DFT results

hexagonal CuScO₂(112̄0) on a cubic GaAs(100) substrate was studied in r2SCAN+rVV10 with HSE06 band edges, where its valence offset (film less substrate) equals -1.85 eV and its conduction offset (film less substrate) equals 0.494 eV.